{"formula": "(010) ordered In₀.₂Ga₀.₄Al₀.₄P surface", "sg": "Cm", "case": "5.9 Å film", "xc": "HISS", "EA [eV]": 4.78}
{"formula": "(100) YTaO₄ surface", "sg": "Pmn2₁", "case": "10.6 Å film", "xc": "r²SCAN", "remark": "doubtful: the cells may differ in a second way, such as a distortion that only some of them made, so their differences needn't come from the stated change", "EA [eV]": 2.68}
{"formula": "γ′-GaSe", "sg": "R-3m", "case": "sheet, 3 layers", "xc": "r2SCAN+D3(BJ)", "EA [eV]": 3.82, "expt.": "GaSe (phase not stated): electron affinity 3.35 eV"}
{"formula": "(112̄0) KPF₆ surface", "sg": "R3̄", "case": "7.3 Å film", "xc": "HSE12s", "EA [eV]": 1.17}
{"formula": "(100) ordered ZnS₀.₂Te₀.₈ surface", "sg": "Imm2", "case": "6.3 Å film", "xc": "HSE06", "EA [eV]": 3.32}
{"formula": "(112̄0) ordered Hg₀.₇₅Zn₀.₂₅Se₀.₅Te₀.₅ surface", "sg": "R3m", "case": "4.4 Å film", "xc": "GGA-PBEsol", "EA [eV]": 3.82}
{"formula": "(100) Rb₂CuAuCl₂Br₄ surface", "sg": "I4/mmm", "case": "14.8 Å film", "xc": "r²SCAN", "EA [eV]": 5.40}
{"formula": "ScSeCl", "sg": "Pmmn", "case": "sheet, 2 layers", "xc": "EV93", "EA [eV]": 4.15}